First-principles data

* Ge1 O8 Zr3 [I-42m, #121]: G0W0 with spin-orbit coupling theoretical band gap E_g 6.14 eV
* Hf12 O32 Os1 Sn3 [C2, #5]: HSE theoretical band gap E_g 2.12 eV